{"compound": "Rb2CrF5", "space_group": "P4/mmm, #123", "system": "under biaxial strain of +1.5% in the (001) plane", "method": "r2SCAN+rVV10", "magnetic moment [μB/atom]": 0.0}
{"compound": "Mn3Ge", "space_group": "P63/mmc", "method": "DFT (LDA)", "magnetic moment [μB/atom]": 1.2, "expt.": "Mn3Ge (D0_22, I4/mmm): saturation moment per atom 0.23 μB (298 K, composition Mn3.4Ge)"}
{"compound": "CrRh2Sn", "space_group": "I4/mmm, #139", "system": "ε = +2% along [110], all other strain components zero", "method": "TM", "magnetic moment [μB/atom]": 0.0}
{"compound": "PtNi3", "space_group": "R-3m, #166", "method": "DFT (LDA)", "magnetic moment [μB/atom]": 0.5, "expt.": "Ni0.75Pt0.25 (alloy): saturation moment per atom 0.44 μB"}
{"compound": "MnCuGa", "space_group": "P63/mmc, #194", "system": "under biaxial strain of +1.6% in the (11-20) plane", "method": "HSEsol", "magnetic moment [μB/atom]": 1.3}
{"compound": "CrGa2S4", "space_group": "P-3m1, #164", "system": "under biaxial strain of -0.75% in the (0001) plane", "method": "DFT (LDA)", "magnetic moment [μB/atom]": 0.5}
{"compound": "Hf4Fe", "space_group": "I4/m, #87", "system": "P = 6 GPa", "method": "DFT-HSE06", "magnetic moment [μB/atom]": 0.0}
{"compound": "Pt5Ni", "space_group": "P4/mmm, #123", "method": "r2SCAN+SOC", "remark": "doubtful", "magnetic moment [μB/atom]": 0.3}
{"compound": "CrMn2Ni", "space_group": "Fm-3m", "system": "+2.4% biaxial strain in the (001) plane", "method": "DFT (LDA)", "remark": "doubtful", "magnetic moment [μB/atom]": 0.9}
{"compound": "CrIr3", "space_group": "Pm-3m, #221", "method": "AM05", "magnetic moment [μB/atom]": 0.3}
{"compound": "PbMoF6", "space_group": "R-3", "method": "MGGAC", "magnetic moment [μB/atom]": 0.2}
{"compound": "MgMnSe2", "space_group": "Cm, #8", "method": "DFT-HSE06", "remark": "not the ground state", "magnetic moment [μB/atom]": 1.2}
{"compound": "Ni3NCl2I", "space_group": "Pm, #6", "method": "DFT-r2SCAN", "remark": "doubtful", "magnetic moment [μB/atom]": 0.0}
{"compound": "LaCo4Ga", "space_group": "Cmmm, #65", "method": "DFT-PBEsol", "magnetic moment [μB/atom]": 0.7}
{"compound": "MnPt5", "space_group": "Cmmm, #65", "system": "(010) plane strained biaxially by +2%, remaining dimensions unchanged", "method": "DFT-HSE06", "magnetic moment [μB/atom]": 1.0}
{"compound": "Co4AlIn2Ge", "space_group": "Pmmm, #47", "system": "under biaxial strain of +4.5% in the (001) plane", "method": "DFT (LDA)", "magnetic moment [μB/atom]": 0.2}
{"compound": "Mn3ZnS2Te2", "space_group": "Pm, #6", "system": "[001]–[010] shear strain: +2.4%", "method": "DFT-HSE06", "magnetic moment [μB/atom]": 0.0}
{"compound": "FeVF6", "space_group": "Fm-3m, #225", "system": "at the lattice parameters of FeNbF6", "method": "DFT-r2SCAN", "remark": "doubtful: the cells may be in different spin or electronic states, so their differences needn't come from the stated change", "magnetic moment [μB/atom]": 0.9}
{"compound": "CoPd5", "space_group": "P-62m, #189", "system": "under biaxial strain of +1.5% in the (10-10) plane", "method": "DFT-PBEsol", "magnetic moment [μB/atom]": 0.7}
{"compound": "VInPF6", "space_group": "P3, #143", "method": "optB88-vdW+U", "magnetic moment [μB/atom]": 0.3}
{"compound": "Mn6InGaC2", "space_group": "Fm-3m, #225", "system": "ε = +2% along [001], all other strain components zero", "method": "HISS", "magnetic moment [μB/atom]": 2.4}
{"compound": "Mn4S3Se", "space_group": "Cm, #8", "system": "at the lattice parameters of Cd4S3Se", "method": "DFT-r2SCAN", "magnetic moment [μB/atom]": 2.5}
{"compound": "FePtNi", "space_group": "I4mm, #107", "system": "under biaxial strain of +1.6% in the (110) plane", "method": "DFT (LDA)", "magnetic moment [μB/atom]": 1.2}
{"compound": "CoPdAg2In", "space_group": "P3m1, #156", "method": "DFT-PBEsol", "magnetic moment [μB/atom]": 0.4}